First-principles data

At the r²SCAN+rVV10 level, LaBi2Pb [P4/mmm] shows a B_0 of 55 GPa.
At the revPBE level, B2 RuHf [Pm-3m] shows a B_0 of 195 GPa.
According to MACE-MPA-0 (machine-learned potential), Mn2HfSnO6 [R3] has a B_0 of 172 GPa.
According to PET-MAD-S 1.6 (machine-learned potential), cubic RbPbI3 [Pm-3m] has a B_0 of 17 GPa.
According to MACE-MPA-0 (machine-learned potential), HfV5CN5 [P3m1] has a B_0 of 274 GPa.
According to optB88-vdW, B4N3P [P-43m] has a B_0 of 278 GPa.
At the PBEsol level, fcc Ni shows a B_0 of 227 GPa. As measured, Ni (Fm-3m) has a bulk modulus of 183 GPa (polycrystal, 293 K).
According to rigid-ion Morse (force field), Ge2SnSiO8 [Immm] has a B_0 of 259 GPa.